formula, case, method, remark, nearest-neighbor Be-Te distance (charge state -1) [angstrom], "Be off-site displacement, q = -1 [angstrom]"
α-As2Te3, "Be_As defect, Wyckoff position 4i, 6-fold coordinated by Te, average bond length 2.87 Å", HSE06, this charge state isn't settled, 2.41, 0.80